Calculated properties

crystal & system & functional & remark & result \\
\hline
interstitial H near the interface of Si3N4 on the polar faces of Al0.25Ga0.75N & 3.6 Å into the Al0.25Ga0.75N from interface 1, the metal face, (0001), of Al0.25Ga0.75N against Si3N4, bonded to 1 N at charge +1, bonded to 1 Al + 2 Ga at charge -1 & r2SCAN meta-GGA & one site in one model; its depth differs with its charge; the same calculation in HSE06 missed its lab check & thermodynamic charge-state transition energy (+1/-1) from the valence band top of Al$_{0.25}$Ga$_{0.75}$N 2.35 eV \\
low-density amorphous structure of InGaZnO$_{4}$ at 4.75 grams per cubic centimetre & O atom (bonded to 2 In and 1 Ga; 2.69 Å from the defect) at interstitial H (charge -1; as H on metal; nearest metals Zn at 1.7 Å, In at 2.2 Å, In at 2.2 Å, Ga at 2.9 Å and In at 3.3 Å) & r2SCAN meta-GGA & such values missed their lab check; a learned potential made the glass; usually not the lowest form at this charge; includes a lasting rearrangement of the glass & C_Q (e²qQ/h) of ¹⁷O 5.57 MHz; quadrupolar asymmetry 0.15 \\
dried amorphous SiO2, with strained, exposed Si and 1.4 free OH per nm² & Si atom (in SiH3; bonded to 3 H, and to O of the surface) of reacted SiH4 (split into SiH3 (on O) and H (on Si)), coverage 0.69 per nm² & r2SCAN+rVV10 & one small patch, and a learned potential made the glass; the surface is metastable, as it has a lower form; other products may be lower & distance from Si to its nearest bonded H neighbour 1.48 angstrom; max. Si-H bond distance 1.49 angstrom; adsorbate–surface Si–O bond length 1.64 angstrom; z coordinate relative to the highest non-hydrogen atom of the slab without adsorbate 0.8 angstrom \\
reaction NH2* + NH* → NH3* + N* on Hf/N-terminated HfN(100) & - & r2SCAN+rVV10//rev-vdW-DF2 & not checked against measurements; the program warned about an electronic state & reaction energy for separately adsorbed reactants and products 1.51 eV \\